substrate-free HfO₂ film 6 cation layers thick, cut parallel to the (1̄11) plane of the monoclinic P21/c crystal, scandium doping in the outermost cation plane, 2 Sc in place of Hf plus 1 O vacancy per 44 Å², bare surfaces by LDA on r2SCAN+rVV10 geometries (remark: the same calculation in r2SCAN+rVV10 missed its lab check) -> segregation energy from the film's middle (negative if favorable) -0.758 eV per Sc